At the r2SCAN level, S at the Au Σ11 (113) symmetric tilt GB with [1-10] tilt axis (fcc) (1 solute atom per 0.71 nm²) (remark: not checked against measurements) shows an E(solute at its most stable site on either fracture surface) − E(solute on a substitutional site in bulk Au) of -1.98 eV.